Simulation summary

Compound & Space group & System & Theory & Remark & Formation energy [eV] \\
\hline
NbMoSe4 & Cm & neutral Se-on-Mo antisite, 36-atom cell, from the pure elements & MACE-MPA-0 (machine-learned potential) & doubtful: it includes the strain energy of another functional's geometry & 3.67 \\
SnGe3Si2N8 & Pm & neutral Ge vacancy (site 2 of 3), 28-atom cell, from the pure elements & SevenNet-0+D3(BJ) (machine-learned potential) & - & 8.75 \\